Simulation summary

amorphous In-Zn oxide (In:Zn = 1:1); r²SCAN (remark: a learned potential made the glass); average In–O bond distance: 2.184 Å; average Zn–O bond distance: 2.002 Å; average coordination number of In: 5.49; average coordination number of Zn: 4.14; average coordination number of O: 3.85
amorphous In-Sb oxide (In:Sb = 5:1); r²SCAN (remark: a learned potential made the glass; not checked against measurements); average In–O bond distance: 2.189 Å; average Sb–O bond distance: 1.996 Å; average coordination number of In: 5.57; average coordination number of Sb: 5.92; average coordination number of O: 3.38
solid In(C5H6ClO2)3 (C5H6ClO2 has SMILES CC(=O)C(Cl)=C(C)[O-]), molecular crystal, C2/c symmetry, primitive-cell Z = 2, hypothetical structure with the Fe analogue as template; rev-vdW-DF2; average In-O bond distance: 2.157 Å; shortest intermolecular chlorine–hydrogen contact distance: 2.72 Å; shortest intermolecular oxygen–hydrogen contact distance: 2.53 Å; minimum intermolecular H–H distance: 2.24 Å; shortest intermolecular indium–carbon contact distance: 4.10 Å
amorphous indium-gallium-zinc oxide with a cation ratio of In:Ga:Zn = 2:2:1; r²SCAN (remark: a learned potential made the glass); average In–O bond distance: 2.181 Å; average Ga–O bond distance: 1.888 Å; average Zn–O bond distance: 2.015 Å; average coordination number of In: 5.48; average coordination number of Ga: 4.32; average coordination number of Zn: 4.25
amorphous indium-gallium-zinc oxide with a cation ratio of In:Ga:Zn = 3:1:1; r²SCAN (remark: a learned potential made the glass); average In–O bond distance: 2.182 Å; average Ga–O bond distance: 1.900 Å; average Zn–O bond distance: 2.007 Å; average coordination number of In: 5.52; average coordination number of Ga: 4.41; average coordination number of Zn: 4.17
solid In(CH2tBu)2(acac) (CH2tBu has SMILES CC(C)(C)[CH2-]), molecular crystal, space group P-1, Z = 2 in the primitive cell; rev-vdW-DF2; average In-O bond distance: 2.245 Å; average In-C bond distance: 2.193 Å; shortest intermolecular carbon–hydrogen contact distance: 2.76 Å; minimum intermolecular H–H distance: 2.22 Å; minimum intermolecular O–O distance: 2.95 Å; shortest intermolecular indium–oxygen contact distance: 2.74 Å
amorphous In-Nb-O (In:Nb = 5:1); r²SCAN (remark: a learned potential made the glass; not checked against measurements); average In–O bond distance: 2.183 Å; average Nb–O bond distance: 2.004 Å; average coordination number of In: 5.54; average coordination number of Nb: 5.77; average coordination number of O: 3.35
amorphous In-W-O (In:W = 5:1); r²SCAN (remark: a learned potential made the glass; not checked against measurements); average In–O bond distance: 2.179 Å; average W–O bond distance: 1.914 Å; average coordination number of In: 5.53; average coordination number of W: 5.42; average coordination number of O: 3.15
amorphous indium-gallium-tin oxide with a cation ratio of In:Ga:Sn = 4:1:1; r²SCAN (remark: a learned potential made the glass; not checked against measurements); average In–O bond distance: 2.192 Å; average Ga–O bond distance: 1.914 Å; average Sn–O bond distance: 2.087 Å; average coordination number of In: 5.61; average coordination number of Ga: 4.60; average coordination number of Sn: 5.92